1. InGa2AlS6 (Cm), sheet, 2 layers: PBE+D3(BJ) cleaving energy 0.6 J/m2
2. rhombohedral Bi1 Sb1 Se2 Te1 (R3m), freestanding sheet, 1 layer: optB86b-vdW (remark: doubtful: it includes the strain energy of another functional's geometry) formation energy -0.2 eV atom⁻¹
3. trigonal C1 Nb2 (P3̄m1), (101̄0) facet, 21.7 Å film: PET-OMAD-S (machine-learned potential) surface energy 2.9 J/m2
4. CsK3 (P4/mmm): SCAN density of states N(E) averaged over approximately E_F ± 0.4 eV 0.838 states/eV per atom
5. monoclinic Al1 Au1 (P2₁/m), (1 0 0) facet, 19.1 Å film: PBE+D3(BJ) E_vac − E_F 4.4 eV
6. NaLiNb2O6 (R3): DFT (PBEsol) bulk modulus 105 GPa
7. Cd2ZnS2Se (Imm2), (010) surface, 4.1 Å film: DFT (PBE) surface energy 0.3 J/m2
8. orthorhombic As1 B3 Sb2 (Imm2), (1 0 0) facet, 3.6 Å film: DFT-LDA calculated E_g 1.0 eV
9. monoclinic ordered Ta₀.₅Nb₀.₅P (Cm), neutral H in an interstitial position, 36-atom cell, from the pure elements: r2SCAN meta-GGA formation energy -0.1 eV
10. orthorhombic Mo2 Re1 S8 Ti1 (Pmm2), neutral S on the Mo site (site 2 of 2), 24-atom cell: PBE+D3(BJ) average outward breathing displacement of the defect's nearest neighbours 0.071 Å, greatest distance moved by any host atom 0.129 Å
11. hexagonal Nb1 S2 Sn1 (P6₃/mmc), substitutional N impurity at the S site, 1 in 16: DFT (PBEsol) (remark: doubtful) density of states N(E) averaged over approximately E_F ± 0.4 eV 0.363 states/eV per atom
12. trigonal Al2 In1 Sb3 (P3m1), (112̄0) facet, 9.0 Å film: DFT (PBE) average nearest-neighbor distance ⟨d_NN⟩ 2.714 Å, distance between the top and bottom atomic planes of the slab 7.748 Å, shortest interatomic contact 2.674 Å